DFT results

crystal  space group  system  functional  result  experiment
LaPt2Ge  Pnma  (001) surface, 8.8 Å film  DFT (r2SCAN)  work function φ 3.29 eV  -
stannous sulfide (001)  P2₁2₁2₁  13.9 Å film  DFT (PBEsol)  CBM depth below vacuum 3.61 eV  SnS (Pnma): electron affinity = 3.65 eV (single crystal, 300 K, XPS and IPES)